Calculated properties

Crystal, Theory, Remark, Result
1L-Sb2Te2Se/1L-WSe2, r2SCAN+rVV10 with HSE06 band edges, -, conduction band step from WSe2 to Sb2Te2Se -0.886 eV
Fm-3m CaO (100) contacted by Pm-3m YZn (110), r2SCAN+rVV10 with HSE06 band edges, this method failed a lab check: a barrier's change between two metals on one substrate, E_c − E_F at the interface 0.971 eV; E_F − E_v at the interface 4.34 eV